crystal, space group, system, theory, remark, result
rhombohedral NaLa2FeO6, R-3, -, DFT (LDA), -, maximum site-projected spin moment 2.467 μ_B
tetragonal WPd3, I4/mmm, "(100) facet, film thickness 5.8 Å", DFT-r2SCAN, -, electronic density of states near the Fermi level (within about 0.2 eV) 0.975 states/eV per atom
tetragonal HfTaC2, P4/nmm, "(101) facet, film thickness 9.0 Å", HSE03, -, electronic density of states near the Fermi level (within about 0.2 eV) 0.168 states/eV per atom
CsCl-type MnPd, -, "chromium substituting for manganese, 1/16 substitution", DFT-r2SCAN, -, energy of substitution 0.83 eV
tetragonal Mo6PtNi, P4/mmm, "neutral molybdenum antisite on the platinum site, vs. pure elements, 32 atoms/cell", DFT-r2SCAN, -, formation energy 2.43 eV
zinc blende ZnSe, F-43m, "carbon substituting for selenium, doped with 12.5% carbon", DFT-r2SCAN, doubtful, net spin magnetisation per cell 0.344 μ_B; maximum site-projected spin moment 0.139 μ_B
cubic InNiGe, F-43m, -, DFT-PBEsol, -, electronic density of states near the Fermi level (within about 0.4 eV) 0.375 states/eV per atom
tetragonal Mg3AgCu2, P4/mmm, "(110) facet, film thickness 8.8 Å", DFT-PBEsol, -, work function φ 3.83 eV
monoclinic Y4AlSiNO8, P2_1/c, "sulfur substituting for nitrogen, 1/4 substitution", PBEsol+SOC, -, net spin magnetisation per cell 1 μ_B; maximum site-projected spin moment 0.108 μ_B; max. abs. orbital moment on a single atom 0.002 μ_B
Ni3Sn, P63/mmc, "(10-10) surface, 9.1 Å film", DFT-HSE06, -, work function φ 4.41 eV
monoclinic Ta2Mo, C2/m, "(100) facet, film thickness 16.0 Å", DFT-r2SCAN, -, surface energy 3.19 J m⁻²
TiCr2, -, "(10-10) slab, approximately 8 Å thick, with Mn on the outermost Cr sites", DFT-PBEsol, -, magnetic moment 0.13 Bohr magnetons per atom